Calculated properties

CoHfSi2Zr in I-4m2
functional: MACE-MPA-0 (machine-learned potential)
formation energy from the elements: -0.6 eV atom⁻¹

CoGe4Mn3Y2 in P-4m2
functional: PET-OMat-S (machine-learned potential)
bulk elastic modulus: 105 GPa